First-principles data

Task: estimate the PBEsol result for the band of the bend of GeH bonded to Ge and two Si (4 modes per cell) at the reacting site before the step H* + H* → H2(g) (at the two atoms of one dimer (Ge-H and Ge-H)) on slab of Si(001) with an otherwise unterminated 2×1 surface (lateral cell size 2.4 nm²) (remark: not checked against measurements).
Answer: infrared band strength per cell for out-of-plane polarisation 0.1 km/mol

Task: estimate the HSE06 ΔSCF on r²SCAN geometries result for an In atom (with a share of the trapped electrons; neighbours O at 2.10, 2.17 and 2.28 Å; nearest metal Ga at 2.66 Å; 1.72 Å from the defect) at an O vacancy holding one H (charge -1; as H on metal; the missing O was bonded to 1 In, 2 Ga and 1 Zn; nearest metals Ga at 1.3 Å, In at 1.7 Å, Zn at 2.7 Å, Ga at 3.1 Å and Zn at 3.3 Å) in amorphous In-Ga-Zn-O (In:Ga:Zn = 2:1:3) (remark: not checked against measurements; a learned potential made the glass; metals trap two of the electrons, and in HSE06 such forms are almost never as stable as charge +1; without the cell's charged background, about 0.2 eV higher per unit of positive charge).
Answer: ΔEB(In 3d) with respect to the pristine-film In average -0.13 eV

Q: What does a collision-limit estimate on PBE0-D3(BJ) give for the gas-phase reaction Ta(NtBu)F3 → Ta(NtBu)F2 + F (remark: not checked against measurements)?
A: The upper bound on log10(k∞/s⁻¹) at 200 °C is -48.9, the upper bound on log10(k∞/s⁻¹) at 300 °C is -37.2 and the upper bound on log10(k∞/s⁻¹) at 400 °C is -29.0.

Q: What does B2GP-PLYP-D3(BJ)//ωB97X-D3(BJ) give for gaseous RhF(OH) (name: fluoro(hydroxo)rhodium) (remark: the doublet is spin-contaminated, so the true gap may differ much)?
A: The ΔE_elec (doublet − quartet) is 0.41 eV.

Q: What does optB88-vdW//rev-vdW-DF2 give for SiH₃OCH₃* on Si-terminated TaSi₂(101̄2) (remark: the same calculation in rev-vdW-DF2 missed its lab check)?
A: The E_ads (negative if bound) is -1.10 eV and the formation energy ΔEf with respect to gaseous CH₄, H₂O, SiH₄ and H₂ is -0.69 eV.

Task: estimate the r2SCAN result for S on O's site in α-quartz SiO2 (P3221) (in its lowest form at each charge) (remark: the supercell may bias an open shell's anisotropy; not checked against measurements).
Answer: gradient of formation energy against tensile biaxial strain, (001) plane, charge +1, p-type limit (EF at VBM) -48 meV/%, minimum ∂E_form/∂ε over orientations, uniaxial tension along [100] with lateral relaxation, charge state +1, Fermi level at Ev -48 meV/% and upper limit over orientations of the formation energy vs. tensile strain slope, uniaxial stress along [100], charge +1, Fermi energy at the valence band edge -4 meV/%

Task: estimate the LC-ωPBE-D3(BJ)/SMD//B3LYP-D4 with no outer waters result for the aqueous conversion of [Sr(NH2OH)(H2O)7]²⁺ (dodecahedral, singlet, ligand bound by 1 amine N, protonated at O on N) to [Sr(NH2OH)(H2O)7]²⁺ (dodecahedral, singlet, ligand bound by 1 O on NH, protonated at coordinated O on N) (ligand, in any protonation state: hydroxylamine) (remark: not checked against measurements).
Answer: standard Gibbs free energy change at 25 °C 10.0 kJ mol⁻¹

Q: What does r2SCAN give for wurtzite AlN with 16.7% Mg and 16.7% Hf on the cation sublattice (single-domain (0001) epitaxial film, +1% biaxial strain, alloy modeled by one Al₃₂Mg₈Hf₈N₄₈ SQS) (remark: not checked against measurements)?
A: The C11 is 301 GPa, the C12 is 129 GPa, the C13 is 118 GPa, the C33 is 207 GPa and the C44 is 107 GPa.